Task: estimate the r²SCAN+rVV10 result for monoclinic Yb(OH)$_2$Cl (#11).
Answer: elastic constant (C44) 31.6 GPa, elastic constant (C55) 19.4 GPa, elastic constant (C66) 55.2 GPa, elastic constant (C15) -16.5 GPa, elastic constant (C25) 9.5 GPa and elastic constant (C35) -4.6 GPa

Q: What does DFT-r2SCAN give for tetragonal KNaGdNbO$_5$ (#129)?
A: The mean spins with what they induce (Gd) is 7 μB.